Computed values

Task: estimate the r2SCAN molecular dynamics result for the recoil ejection of Br from the surface of reconstructed clean monoclinic HfO2(001) after O → 2 Br replacement at a density of 0.9 per nm² (6.328 eV Br recoil perpendicular to and away from the surface, site 0.69 Å below the outermost atom, 3 Br–Hf surface bonds, cell area 1.06 nm², 0 K, one run).
Answer: restoring force F acting on the recoiling Br atom at 14.59 fs 1.82 eV/Å, restoring force F acting on the recoiling Br atom at 27.07 fs 2.21 eV/Å, restoring force F acting on the recoiling Br atom at 43.81 fs 2.06 eV/Å, restoring force F acting on the recoiling Br atom at 61.81 fs 1.69 eV/Å, restoring force F acting on the recoiling Br atom at 82.81 fs 1.30 eV/Å and restoring force F acting on the recoiling Br atom at 106.81 fs 0.96 eV/Å